Calculated properties

HSE06@PBE predicts that CsPt2Se3 (R-3m, #166) (under 2 GPa) has a calculated smallest direct gap of 1.663 eV.
PBEsol gives Li2La2Si3O10 (I4/mmm, #139) a calculated smallest direct gap of 3.777 eV.
PBE predicts that Ba2TiSnO6 (Pmm2) (+2.4% biaxial strain in the (100) plane) has a calculated smallest direct gap of 1.902 eV.
HSEsol gives Ga2PN (P-4m2, #115) a calculated smallest direct gap of 0.256 eV.
GW (G0W0@PBE) gives BeO (P42/mnm) (+2% biaxial strain in the (001) plane) a calculated smallest direct gap of 9.662 eV. As measured, unstrained BeO (P63mc) has a band gap of 10.5 eV (300 K, average over anisotropy).
WC gives cubic SZO a calculated smallest direct gap of 3.538 eV.
LDA predicts that SnMgO2 (P2_1/m, #11) (remark: doubtful) has a calculated smallest direct gap of 2.235 eV.
PBE predicts that beta-silicon nitride (P6_3/m, #176) (under 2 GPa) has a calculated smallest direct gap of 4.477 eV. In experiments on Si3N4 (c (cubic), Fd-3m) at ambient pressure, the band gap is 4.8 eV.
LDA predicts that ZnPbS2 (P-6m2, #187) has a calculated smallest direct gap of 0.537 eV.
PBE gives berlinite (aluminium phosphate) (P3_121, #152) (-2.4% (11-20) biaxial strain) a calculated smallest direct gap of 5.754 eV.
PBEsol predicts that SrCeO3 (P3m1) (+1.6% biaxial strain in the (0001) plane) has a calculated smallest direct gap of 1.872 eV.
HSE06@PBE gives ferroelectric lithium tantalate a calculated smallest direct gap of 5.677 eV. As measured, it has a smallest direct gap of 4.9 eV (298 K).